We ran DFT-r2SCAN on Zn2CdO3 (space group Cmc21) and found that its highest Gamma-point phonon wavenumber of the calculated cell is 538.0 cm^-1 and its energy of mixing ΔE_mix (reference states: ZnO and CdO, both in space group P63mc) is -1.234 meV/atom.
We ran DFT-PBEsol on Mg3ZnGe4As8 (space group P1) and found that its highest Gamma-point phonon wavenumber of the calculated cell is 296.5 cm^-1, its energy of mixing ΔE_mix (reference states: ZnGeAs2 and MgGeAs2, both in space group Pna21) is 6.393 meV/atom and its hole effective mass (harmonic mean over directions) is 0.127 mₑ.
When Li2Pd3O4 (space group Immm) is calculated with DFT-HSE06, the highest Gamma-point phonon wavenumber of the calculated cell is 635.6 cm^-1.
When ZnCd5Se6 (space group P31m) is calculated with DFT-PBEsol, the highest Gamma-point phonon wavenumber of the calculated cell is 205.1 cm^-1 and the energy of mixing ΔE_mix (reference states: CdSe and ZnSe, both in space group P63mc) is 3.479 meV/atom.
When Ag2CdSnSe4 (space group Pm) is calculated with DFT-r2SCAN, the highest Gamma-point phonon wavenumber of the calculated cell is 237.0 cm^-1.
When MgZn3STeSe2 (space group Pmm2) is calculated with DFT-r2SCAN, the highest Gamma-point phonon wavenumber of the calculated cell is 307.3 cm^-1 and the energy of mixing ΔE_mix (reference states: MgZn3SSe3 and MgZn3STe3, both in space group Pmm2) is 14.80 meV/atom.
When PbGeO4 (space group P21/c) is calculated with DFT-r2SCAN, the highest Gamma-point phonon wavenumber of the calculated cell is 715.4 cm^-1.
When Cu7AgO4 (space group C2/m) is calculated with PET-OMat-S (machine-learned potential), the highest Gamma-point phonon wavenumber of the calculated cell is 666.7 cm^-1.
When ordered Si0.5Ge0.5Cl2 (space group Pmn21) is calculated with PET-MAD-S 1.6+D3(BJ) (machine-learned potential), the highest Gamma-point phonon wavenumber of the calculated cell is 605.0 cm^-1 and the energy of mixing ΔE_mix (reference states: SiCl2 and GeCl2, both in space group Pnma) is 1.661 meV/atom.
We ran PET-OMAD-S (machine-learned potential) on In2GaP2Sb (space group P1) and found that its highest Gamma-point phonon wavenumber of the calculated cell is 340.7 cm^-1.
When In2GaAlAs4 (space group Pm) is calculated with HISS, the highest Gamma-point phonon wavenumber of the calculated cell is 363.3 cm^-1 and the energy of mixing ΔE_mix (reference states: In3AlAs4 and Ga3AlAs4, both in space group Amm2) is 19.67 meV/atom.
When SnTaNbSO5 (space group Cm) is calculated with SevenNet-0 (machine-learned potential), the highest Gamma-point phonon wavenumber of the calculated cell is 770.6 cm^-1.
When SrSbO3 (space group R-3) is calculated with DFT-r2SCAN, the highest Gamma-point phonon wavenumber of the calculated cell is 625.4 cm^-1.
When CsRb3HFBr2 (space group Pm) is calculated with DFT-r2SCAN, the highest Gamma-point phonon wavenumber of the calculated cell is 567.7 cm^-1 and the energy of mixing ΔE_mix (reference states: Rb4HFBr2 and Cs4HFBr2, both in space group P2/m) is 2.157 meV/atom.
When In3Ga3NPSb4 (space group Pmm2) is calculated with PET-OMat-S (machine-learned potential), the highest Gamma-point phonon wavenumber of the calculated cell is 472.9 cm^-1.
We ran PBE0 on Li4SO3H4 (space group Pm) and found that its highest Gamma-point phonon wavenumber of the calculated cell is 3780 cm^-1.
When LiScSTe (space group P3m1) is calculated with DFT-PBEsol, the highest Gamma-point phonon wavenumber of the calculated cell is 395.9 cm^-1.
When PbTiO3 (space group Pnma) (on the lattice of CaTiO3) is calculated with DFT-r2SCAN, the highest Gamma-point phonon wavenumber of the calculated cell is 912.9 cm^-1.
We ran DFT-r2SCAN on Cs2KRbSe2 (space group P-4m2) and found that its highest Gamma-point phonon wavenumber of the calculated cell is 107.5 cm^-1.
We ran DFT-PBEsol on antifluorite disodium telluride and found that its highest Gamma-point phonon wavenumber of the calculated cell is 203.6 cm^-1.
When Ag2ScGaSSe3 (space group P1) is calculated with DFT-r2SCAN, the highest Gamma-point phonon wavenumber of the calculated cell is 349.6 cm^-1 and the energy of mixing ΔE_mix (reference states: Ag2Ga2SSe3 and Ag2Sc2SSe3, both in space group C2) is 7.890 meV/atom.
We ran PET-OMat-S (machine-learned potential) on Pb3SSe2 (space group C2/m) and found that its highest Gamma-point phonon wavenumber of the calculated cell is 186.1 cm^-1.
We ran rVV10 on Hf4Se4TeS3 (space group P3m1) and found that its highest Gamma-point phonon wavenumber of the calculated cell is 287.2 cm^-1 and its energy of mixing ΔE_mix (reference states: HfSeTe and HfSeS, both in space group P3m1) is 9.067 meV/atom.
We ran DFT-HSE06 on ZnSiPSb (space group I212121) and found that its highest Gamma-point phonon wavenumber of the calculated cell is 441.1 cm^-1.